Simulation summary

α-Al$_{2}$O$_{3}$, Co$_\text{i}$, charge +3, atom: Co with 6 O at 1.88 Å and 2 Al at 2.26 Å, part of the defect by r2SCAN ΔSCF (remark: such values missed their lab check, which had only other elements) => Co 2p core-level binding energy shift relative to substitutional Co on the Al site in charge state 0 1.69 eV, Co 2p initial-state CLS vs. Co_Al (q = 0) 1.86 eV, final-state component of the Co 2p CLS (vs. Co_Al with q = 0) -0.17 eV